Calculated properties

rubidium dichloroiodide in #166 by r2SCAN+rVV10 -> hole mass (in the ab plane) 2.0 m_e, hole mass (along c) 0.82 m_e
lithium lead technetium chloride Li2PbTcCl8 in #2 by r2SCAN+rVV10 -> hole mass (along c) 1.0 m_e, hole mass (at 3° from the normal to the bc plane) 5.1 m_e, hole mass (at 13° from the normal to the ac plane) 9.2 m_e
As2SO6 in #18 by r2SCAN+rVV10 -> hole mass (along c) 1.2 m_e, hole mass (along a) 2.0 m_e, hole mass (along b) 3.0 m_e
C26H28Cl2CuN4Se4 in P-1 by r2SCAN+rVV10 -> hole mass (at 7° from [111]) 8.0 m_e, hole mass (at 23° from [01−1]) 23 m_e, hole mass (at 21° from the normal to the bc plane) 39 m_e
cesium osmium oxide CsOsO4 in #88 by r2SCAN -> hole mass (in the ab plane) 12 m_e
C15H15N3O5Zn in P-1 by r2SCAN+rVV10 -> hole mass (at 3° from [10−1]) 2.0 m_e, hole mass (at 21° from [1−10]) 14 m_e, hole mass (at 14° from [110]) 44 m_e
lanthanum rhenium oxide La3ReO8 in #63 by r2SCAN -> hole mass (along c) 3.8 m_e, hole mass (along b) 4.8 m_e, hole mass (along a) 5.0 m_e
radium manganese americium oxide Ra4Mn3AmO12 in #166 by r2SCAN+U -> hole mass (in the ab plane) 16 m_e